Simulation summary

tetragonal Tl3PbCl5 (P4_1) was studied in r2SCAN+rVV10, where its 6s orbital population per Tl atom (occupied states) equals 1.9, its band center ε_6s − E_VBM of occupied Tl states equals -3.08 eV, its 6p orbital population per Tl atom (occupied states) equals 0.8, its 6s orbital population per Pb atom (occupied states) equals 1.9, its band center ε_6s − E_VBM of occupied Pb states equals -6.32 eV and its 6p orbital population per Pb atom (occupied states) equals 1.2.
tetragonal Rb3Pb2Br2Cl5 (I4/mmm) was studied in r2SCAN+rVV10, where its average Bader charge of Rb equals 0.89 e, its average Bader charge of Pb equals 1.28 e, its average Bader charge of Br equals -0.76 e and its average Bader charge of Cl equals -0.75 e.